DFT results

Within PBEsol+D3(BJ), the (001) face of ordered Sn$_{0.5}$Ge$_{0.25}$Si$_{0.25}$ (P2$_{1}$/m, monoclinic) (hydrogen-terminated film, 7.0 Å thick) is found to have a calculated direct gap E$_{g}$,dir of 0.704 eV.

Within DFT-LDA, the (010) face of KCl$_{2}$ (C2/m, monoclinic) (8.7 Å thick) is found to have a calculated direct gap E$_{g}$,dir of 1.836 eV.

Within r2SCAN+SOC, the (100) face of InAl$_{2}$NP$_{2}$ (I$\bar{4}$m2, tetragonal) (7.5 Å thick) is found to have a calculated direct gap E$_{g}$,dir of 0.974 eV.

Within HSE06 hybrid DFT, the (010) face of Ca$_{2}$MgWO$_{6}$ (P2$_{1}$/c, monoclinic) (11.1 Å thick) is found to have a calculated direct gap E$_{g}$,dir of 3.777 eV.

Within HISS+SOC, the (010) face of ordered Mg$_{0.5}$Cd$_{0.5}$Se (Cm, monoclinic) (6.4 Å thick) is found to have a calculated direct gap E$_{g}$,dir of 3.270 eV.

Within DFT-LDA, a freestanding sheet of MgPSe$_{3}$ (R$\bar{3}$, rhombohedral) (3-layer) is found to have a calculated direct gap E$_{g}$,dir of 2.058 eV.

Within HSE06 hybrid DFT, a (110) surface slab of Cs$_{2}$In$_{2}$As$_{2}$S (~12 Å thick, indexed on the ordered crystal's axes, outermost Cs replaced by Rb) is found to have a calculated direct gap E$_{g}$,dir of 1.829 eV.

Within HSE06 hybrid DFT, the (10-10) surface of CaAuSb (P63mc) (8.1 Å film) is found to have a calculated direct gap E$_{g}$,dir of 0.898 eV.

Within r2SCAN meta-GGA, the (010) face of Ca$_{2}$ZrO$_{4}$ (Pbam, orthorhombic) (9.8 Å thick) is found to have a calculated direct gap E$_{g}$,dir of 4.024 eV.

The (110) face of La$_{2}$NSeF (C2/m, monoclinic) (15.1 Å thick) was studied in HSE06 hybrid DFT, where its calculated direct gap E$_{g}$,dir equals 3.077 eV.

Ta$_{2}$W$_{2}$O$_{11}$ (R$\bar{3}$m, rhombohedral) was studied in HISS, where its calculated direct gap E$_{g}$,dir equals 5.099 eV.

The (100) face of ordered Ga$_{0.5}$Al$_{0.5}$As$_{0.5}$Sb$_{0.5}$ (Pmm2, orthorhombic) (10.5 Å thick) was studied in HISS, where its calculated direct gap E$_{g}$,dir equals 1.623 eV.